Q: What does DFT (PBEsol) give for AgAu (space group R-3m)?
A: The density of states within about 0.4 eV of the Fermi level is 0.285 states/eV per atom.

Q: What does DFT (LDA) give for gallium substituting for tin in Ni3Sn-type Mn3Sn (substitution level 1/6)?
A: The density of states within about 0.4 eV of the Fermi level is 0.977 states/eV per atom, the spin polarisation near the Fermi level is -41.89 %, the net spin moment of the cell is 61.47 μB and the largest spin moment on one atom is 3.575 μB.

Task: estimate the PBE+D3(BJ) result for NbWS4 (space group P-6m2).
Answer: density of states within about 0.4 eV of the Fermi level 0.362 states/eV per atom

Task: estimate the DFT (r2SCAN) result for ZrW2 (space group Fd-3m).
Answer: density of states within about 0.4 eV of the Fermi level 0.444 states/eV per atom

Q: What does DFT (PBEsol) give for gallium substituting for silicon (next to 6 Co, 1 Pd and 6 Si) in Co3PdSi4 (space group R3) (12.5% Ga doping)?
A: The density of states within about 0.4 eV of the Fermi level is 0.306 states/eV per atom.

Q: What does DFT (r2SCAN) give for gallium substituting for tin in SnSi3CGe3 (space group Pmm2) (substitution level 1/4)?
A: The density of states within about 0.4 eV of the Fermi level is 0.135 states/eV per atom.

Q: What does DFT (PBEsol) give for silver substituting for copper in infinite-layer CaCuO2 (12.5% Ag doping)?
A: The density of states within about 0.4 eV of the Fermi level is 0.187 states/eV per atom.

Q: What does PBE+D3(BJ) give for Bi substituting for W (site 2 of 2) in W3VS8 (space group P-6m2) (11.1% Bi)?
A: The density of states within about 0.4 eV of the Fermi level is 0.241 states/eV per atom, the spin polarisation near the Fermi level is -18.44 %, the net spin moment of the cell is 2.238 μB and the largest spin moment on one atom is 0.719 μB.

Q: What does r2SCAN+SOC give for tin substituting for indium in LuPdIn (space group P-62m) (11.1% Sn doping)?
A: The density of states within about 0.4 eV of the Fermi level is 0.504 states/eV per atom.

Q: What does DFT (PBE) give for Ni3In2S2 (space group R-3m)?
A: The density of states within about 0.4 eV of the Fermi level is 0.489 states/eV per atom.

Task: estimate the SCAN result for a neutral niobium-on-iridium antisite defect in A15 Nb3Ir (32 atoms/cell).
Answer: density of states within about 0.4 eV of the Fermi level 0.681 states/eV per atom

Task: estimate the DFT (r2SCAN) result for a neutral titanium-on-aluminum antisite defect (13-fold site) in Ti6Ir7Al16 (space group Fm-3m) (29 atoms/cell).
Answer: density of states within about 0.4 eV of the Fermi level 0.447 states/eV per atom